tetragonal ordered Hf0.5Zr0.5NiCuIn [No. 115] was studied in r²SCAN, where its Hf 5d contribution to N(E_F) in states per eV per Hf atom equals 0.62, its Zr 4d contribution to N(E_F) in states per eV per Zr atom equals 0.69, its Ni 3d contribution to N(E_F) in states per eV per Ni atom equals 0.39, its Cu 3d contribution to N(E_F) in states per eV per Cu atom equals 0.12, its In 5s contribution to N(E_F) in states per eV per In atom equals 0.010 and its In 5p contribution to N(E_F) in states per eV per In atom equals 0.21.

Within r²SCAN, monoclinic Hf1 Mg1 Sc1 Zr3 [No. 11] is found to have a Sc 3d contribution to N(E_F) in states per eV per Sc atom of 0.79, a Hf 5d contribution to N(E_F) in states per eV per Hf atom of 0.72 and a Zr 4d contribution to N(E_F) in states per eV per Zr atom of 0.77.